initially bare tetragonal SrTiO3(001), SrO-ended, after adsorbing 5.0 HCl per nm², 1.21 nm² cell / r2SCAN+rVV10 (remark: a rebuilt layer, which a real surface needn't reach; from a provisional projection) / average Sr-O back-bond ICOHP before surface modification (bonds that stay intact, surface Sr that receives 1 added Cl): -0.63 eV / average Sr-O back-bond ICOHP after surface modification (unbroken bonds, surface Sr with 1 added Cl): -0.60 eV
W(110), with half a layer of O in threefold hollows (2×1), after adsorbing 10.6 Cl per nm², 1.13 nm² cell / r2SCAN+rVV10 (remark: a rebuilt layer, which a real surface needn't reach; from a provisional projection) / mean W–O back-bond ICOHP on the unmodified surface (bonds that stay intact, surface W later lifted and bonded to 5 added Cl): -4.44 eV / average ICOHP(W–O) after modification over the back bonds that remain intact for a lifted surface W bound to 5 added Cl: -7.86 eV